Computed values

Crystal	Symmetry	System	Method	Result
Mg3LiAg2	P4/mmm, #123	-	PBEsol+D3(BJ)	density of states within about 0.2 eV of the Fermi level 0.321 states/eV per atom
Ag2AlGaTe4	I-4	-	PBEsol+D3	electron effective mass 0.08 m_e
Cs2Li4WO6	P-3m1	-	hybrid DFT (HSE06)	formation energy -1.88 eV/atom
Mo3VTe8	Pmm2, #25	-	vdW-DF2	density of states within about 0.4 eV of the Fermi level 0.449 states/eV per atom; spin polarisation near the Fermi level -9.12 %; largest spin moment on one atom 0.931 μB
MnAg10	C2/m	on the lattice of MnPd10	DFT (PBEsol)	mean distance to the nearest neighbour 2.710 Å; mean distance from the Ag site to its 12 nearest neighbours 2.735 Å
Hf2TaWC4	C2/m, #12	-	LDA (VWN)	density of states within about 0.2 eV of the Fermi level 0.318 states/eV per atom
RuP	Pnma	at 12 GPa	DFT (PBEsol)	volume 12.6 Å³/atom
CaAlF5 (calcium pentafluoroaluminate)	Immm, #71	constrained to the CaCoF5 lattice	DFT (r2SCAN)	electron effective mass 0.60 m_e